Calculations on *CH3N(CH3)CH2CH2NCH3 → *CH3N(CH3)CH2CH2NCH2 + *H on NiAl(100) (Al-terminated) with rev-vdW-DF2 (remark: the barrier may be too low, as DFT didn't follow the whole path) yield a length of the breaking C-H bond in the transition state of 1.91 Å, an imaginary frequency of the transition state (magnitude, rigid slab) of 286 cm^-1, a q_Bader(ads) at the TS of -1.16 e and a ZPVE correction to the forward barrier height of -0.17 eV.
With rev-vdW-DF2, we obtain for the reaction CH* → C* + H* on Al-terminated γ-TiAl(110) precovered with 15.3 Al per nm² (1.37 nm² cell) a length of the breaking C-H bond in the transition state of 1.81 Å, an imaginary frequency of the transition state (magnitude, rigid slab) of 1064 cm^-1, a q_Bader(ads) at the TS of -2.91 e and a ZPVE correction to the forward barrier height of -0.15 eV.
Calculations on the reaction Ru(MeCp)2* → Ru(cyclo[C(CH2)CHCHCHCH])(MeCp)* + H* on Ru(0001) precovered with 10.1 H per nm² (1.59 nm² cell) with rev-vdW-DF2 (remark: the search may have missed a lower arrangement of the layer) yield a length of the breaking C-H bond in the transition state of 1.46 Å, an imaginary frequency of the transition state (magnitude, rigid slab) of 924 cm^-1, a q_Bader(ads) at the TS of -0.02 e and a ZPVE correction to the forward barrier height of -0.13 eV.
Calculations on the reaction chd* → cyclo[CH2CHCHCHCHCH]* + H* on Si/Ti-terminated Ti5Si3(0001) (chd: 1,3-cyclohexadiene) with rev-vdW-DF2 (remark: the program warned about an electronic state) yield a length of the breaking C-H bond in the transition state of 1.67 Å, an imaginary frequency of the transition state (magnitude, rigid slab) of 844 cm^-1, a q_Bader(ads) at the TS of -1.00 e and a ZPVE correction to the forward barrier height of -0.19 eV.